First-principles data

compound & case & theory & remark & reaction energy for chemisorption from the gas, with reaction at the surface (negative = exothermic) [eV] \\
\hline
SiH$_{3}$(NiPr$_{2}$) on the bare titanium (0001) surface & coverage 0.84 per nm², reacted: split into SiC6H14N (on Ti) and 3 × H (on Ti), 3 Si-H bonds opened & rev-vdW-DF2 & the same calculation in r2SCAN+rVV10 missed its lab check; the program warned about an electronic state; other products may be lower & -4.96 \\
SiH$_{2}$I$_{2}$ on the bare nickel (111) surface & coverage 1.20 per nm², reacted: split into SiH2 (on Ni) and 2 × I (on Ni), 2 I-Si bonds opened & r2SCAN+rVV10 & this method missed its lab check; other products may be lower & -4.24 \\
SiMe3Cl adsorbed on Pt(111), with a quarter layer of O in fcc hollows (2×2) & coverage 0.94 per nm², reacted: split into SiC3H9 (on O) and Cl (on Pt), 1 Si-Cl bond opened & vdW-DF2 & not checked against measurements; other products may be lower & -0.90 \\
WF6 adsorbed on AlN(10-10), with one OH on each top Al and one H on each top N & coverage 1.08 per nm², reacted: WOF6 (with O from the surface, on Al) & rev-vdW-DF2//r2SCAN+rVV10 & not checked against measurements; the surface is metastable, as it has a lower form; other products may be lower & -1.16 \\
SiH$_{2}$Cl$_{2}$ on bare silicon(111), (2×2) with adatoms and rest atoms & coverage 0.65 per nm², reacted: split into SiH2Cl (on Si) and Cl (on Si), 1 Si-Cl bond opened & ωB97M-V//r2SCAN+rVV10 & the same calculation in r2SCAN+rVV10 missed its lab check; other products may be lower & -2.32 \\
RuO$_{4}$ on the Si$_{0.5}$Ge$_{0.5}$(100) surface bearing OH on Si and H on Ge of every dimer in the alternate-side configuration & coverage 0.82 per nm², reacted: split into RuO2 (on Ge and Si), O (on Si) and O (on Ge and Si), 2 Ru-O bonds opened & RPBE-D3//r2SCAN+rVV10 & not checked against measurements; one random arrangement of the alloy; other products may be lower & -5.55 \\
ZnEt2 adsorbed on Ge(100)-(2×1), with one SH and one H on each dimer, and every SH on the same side of the row & coverage 0.78 per nm², reacted: split into ZnC2H6S (with SH from the surface, unbound) and C2H5 (on Ge), 1 Zn-C bond opened & r2SCAN+rVV10 & not checked against measurements; other products may be lower & -1.21 \\
CO on InP(100)-(2×2) whose top layer is P dimers, each capped by one H & coverage 0.72 per nm², reacted: its C on 2 P, inserted into a surface bond, and in the surface 1 P-P bond opened & rev-vdW-DF2//r2SCAN+rVV10 & not checked against measurements; other products may be lower & -0.37 \\
Ga(CH3)3 on the clean Re (0001) face & coverage 0.95 per nm², reacted: split into GaCH3 (on Re) and 2 × CH3 (on Re), 2 Ga-C bonds opened & vdW-DF2 & the same calculation in r2SCAN+rVV10 missed its lab check; other products may be lower & -1.52 \\
CF$_{2}$/α-Al$_{2}$O$_{3}$(1-102) adsorption system, bare surface & coverage 0.82 per nm², reacted: split into CF (on Al and O) and F (on Al), 1 C-F bond opened & rev-vdW-DF2//r2SCAN+rVV10 & not checked against measurements; other products may be lower & -3.58 \\
GaEt3 adsorbed on bare Cu2O(111) & coverage 0.81 per nm², reacted: split into GaC4H10 (on O) and CuC2H5O (with CuO from the surface, unbound), 1 Ga-C bond opened & HSE06-D3//r2SCAN+rVV10 & not checked against measurements; other products may be lower & -3.03 \\
acetic acid adsorbed on amorphous Si3N4 with 4.3 F and 4.3 NH per nm² & coverage 0.86 per nm², reacted: split into C2H3O2 (on Si) and H (on N), 1 O-H bond opened & rev-vdW-DF2//r2SCAN+rVV10 & not checked against measurements; one small patch, and a learned potential made the glass; the surface is metastable, as it has a lower form; other products may be lower & -0.93 \\
SiMe3(OMe) adsorbed on bare monoclinic ZrO2(-111) & coverage 0.75 per nm², reacted: split into SiC3H9 (on O) and CH3O (on Zr), 1 Si-O bond opened & rev-vdW-DF2//r2SCAN+rVV10 & not checked against measurements; other products may be lower & -1.95 \\
Br2 adsorbed on bare monoclinic HfO2(-111) & coverage 0.76 per nm², reacted: split into Br (on Hf) and Br (on O), 1 Br-Br bond opened & rev-vdW-DF2//r2SCAN+rVV10 & not checked against measurements; other products may be lower & -0.88 \\
F$_{2}$ on the bare palladium (111) surface & coverage 0.95 per nm², reacted: split into 2 × F (on Pd), 1 F-F bond opened & r2SCAN+rVV10 & this method missed its lab check & -4.90 \\
MoO$_{2}$Cl$_{2}$ adsorption on fluorinated rutile-phase GeO$_{2}$(110) (5.6 F_t and 5.6 F_br per nm²) & coverage 0.93 per nm², reacted: MoO2FCl2 (with F from the surface, on Ge) & r2SCAN+rVV10 & not checked against measurements; depends on the slab's thickness; other products may be lower & -0.67 \\
Hf(NMe2)4 adsorbed on amorphous Ta2O5 with 4.7 OH per nm² & coverage 0.79 per nm², reacted: HfC8H26N4 (with H2 from the surface, on O) & HSE06-D3//r2SCAN+rVV10 & not checked against measurements; one small patch, and a learned potential made the glass; the surface is metastable, as it has a lower form; other products may be lower & -4.33 \\
InMe3 adsorbed on GaAs(100)-(2×2), ending in As dimers with one H each & coverage 0.78 per nm², reacted: split into InC2H6 (on As) and CH3 (on As), 1 In-C bond opened & rev-vdW-DF2//r2SCAN+rVV10 & not checked against measurements; other products may be lower & -1.55 \\
SiH2(NHtBu)2 adsorbed on chlorinated rutile TiO2(110), with 2.6 terminal Cl and 2.6 bridging Cl per nm² & coverage 0.44 per nm², reacted: its Si on 1 O, rearranged, and in the adsorbate 1 Si-H bond opened and 1 N-H bond formed & RPBE-D3//r2SCAN+rVV10 & not checked against measurements; depends on the slab's thickness; other products may be lower & -3.06 \\
EtSH adsorbed on zinc-blende ZnS(110), with one H2S for each top Zn, a third of them split into SH and H & coverage 0.82 per nm², reacted: its S on 1 Zn, H2S came loose from the slab, and in the surface 1 S-Zn bond opened & rev-vdW-DF2//r2SCAN+rVV10 & not checked against measurements; other products may be lower & -0.48 \\
C$_{2}$H$_{6}$ adsorbed on bare Ti-terminated TiN(111) & coverage 1.08 per nm², reacted: split into C2H2 (on Ti) and 4 × H (on Ti), 4 C-H bonds opened & RPBE & the same calculation in r2SCAN+rVV10 missed its lab check; the slab's magnetism is unchecked; other products may be lower & -3.91 \\
HBr* on bixbyite Y$_{2}$O$_{3}$(111) fluorinated to 9.3 F per nm² & coverage 0.52 per nm², reacted: split into Br (on Y) and H (on O), 1 Br-H bond opened & ωB97M-V//r2SCAN+rVV10 & not checked against measurements; one of several forms of this termination; other products may be lower & -1.81 \\
ZrCp(NMe2)3 adsorbed on fluorinated rutile SnO2(110), with 4.7 terminal F and 4.7 bridging F per nm² & coverage 0.78 per nm², reacted: its Zr on 2 F, rearranged, and in the adsorbate 5 Zr-C bonds opened and 1 C-N bond formed & rev-vdW-DF2//r2SCAN+rVV10 & not checked against measurements; electrons probably enter the slab's conduction band, so it's sensitive to the cell and method; depends on the slab's thickness; other products may be lower & -3.72 \\
Si(OEt)4 adsorbed on bare Ta(110) & coverage 0.81 per nm², reacted: split into SiC6H15O3 (on Ta) and C2H5O (on Ta), 1 Si-O bond opened & rev-vdW-DF2 & the same calculation in r2SCAN+rVV10 missed its lab check; other products may be lower & -3.66 \\